[a mean-field microkinetic model on r²SCAN+rVV10//rev-vdW-DF2 (worse than guessing on published processes)] Mo(EtBz)2/N₂H₄ thermal ALD process for Mo on Mo(321), doses: 10 Pa for 2 s then 100 Pa for 10 s, with 5 s purges, PhEt: ethylbenzene (remark: this model missed its lab check; every site acts as a step edge in the model; the precursor already loosens a ligand as it lands; the model has no sink for the precursor's carbon, so any that stays limits growth; saturation is unsure, as dense layers rebuild the surface; no growth of Mo, with solid MoN favoured; that may be false, as this functional puts deposition too far uphill): net Mo growth per cycle (200 °C) = 0.00 atoms/nm²
[a mean-field microkinetic model on r²SCAN+rVV10//rev-vdW-DF2 (worse than guessing on published processes)] thermal ALD of MoSi2 on Si-terminated hexagonal MoSi2(10-11) from Mo(PF3)6, then SiH3CH3, doses: 10 Pa for 2 s then 100 Pa for 10 s, with 5 s purges (remark: this model missed its lab check; saturation is unsure, as dense layers rebuild the surface; no growth of MoSi2, with solid C favoured; that may be false, as this functional puts deposition too far uphill): net Mo growth per cycle (400 °C) = 0.00 atoms/nm², net Si growth per cycle (400 °C) = 0.00 atoms/nm²
[a mean-field microkinetic model on r²SCAN+rVV10//rev-vdW-DF2 (worse than guessing on published processes)] thermal ALD of Mo5Si3 on Si-terminated Mo5Si3(110) from MoF6, then SiHCl3, then H2, doses: 10 Pa for 2 s then 100 Pa for 10 s then 100 Pa for 10 s, with 5 s purges (remark: this model missed its lab check; saturation is unsure, as dense layers rebuild the surface; no growth of Mo5Si3; that may be false, as this functional puts deposition too far uphill): net Mo growth per cycle (300 °C) = 0.00 atoms/nm², net Si growth per cycle (300 °C) = 0.00 atoms/nm², net Mo growth per cycle (400 °C) = 0.00 atoms/nm², net Si growth per cycle (400 °C) = 0.00 atoms/nm²